bare (110) face of molybdenum, triethylaluminium adsorbed on a full inhibitor layer of butanethiol (bound by BuSH → C4H9S* + ½ H2; 5.9 per nm²), less one molecule per cell,, 1.54 nm² cell; r2SCAN+rVV10; shortest distance from the molecule's Al to an inhibitor's H 2.30 Å; height of the precursor's Al above the undisturbed layer's top heavy atom 2.4 Å; net Bader charge of the adsorbed molecule 0.01 e